clean Ru(0001) surface, band of the antisymmetric W-C stretch of C bonded to O and W (one mode per cell) at the reacting site before the step W(CO)5* → W(CO)4* + CO* (earlier: W(CO)6 dissociates at its bond to CO), cell area 1.0 nm² / rev-vdW-DF2 (remark: such values missed their lab check in r2SCAN+rVV10) / harmonic wavenumber: 408 cm-1